{"formula": "phosphonium bromide", "sg": "P4/nmm", "case": "neutral vacancy on the hydrogen sublattice, 48 atoms per supercell", "xc": "vdW-DF-cx", "net spin magnetic moment per cell [Bohr magnetons]": 0.999, "largest single-site spin moment (m_max) [Bohr magnetons]": 0.280}
{"formula": "Cu3ZnF8", "sg": "Cm", "case": "silver-for-copper substitution (site 2 of 3), on 1 of 9 sublattice sites", "xc": "HSE06", "remark": "doubtful: the cells may be in different spin or electronic states, so their differences needn't come from the stated change", "net spin magnetic moment per cell [Bohr magnetons]": 7}
{"formula": "rhombohedral lanthanum aluminate", "case": "zinc-for-aluminum substitution, on 1 of 14 sublattice sites", "xc": "PBEsol", "net spin magnetic moment per cell [Bohr magnetons]": 1, "largest single-site spin moment (m_max) [Bohr magnetons]": 0.116}
{"formula": "SnCr2Te4", "sg": "I41/amd", "case": "neutral antisite tellurium on the chromium sublattice, 28 atoms per supercell", "xc": "MS0", "net spin magnetic moment per cell [Bohr magnetons]": 22, "largest single-site spin moment (m_max) [Bohr magnetons]": 3.355}